NaTa₃O₈ in Ibam, no. 72 / r2SCAN / static dielectric constant used in the polaron calculation 42.4 / average LO phonon energy 72 meV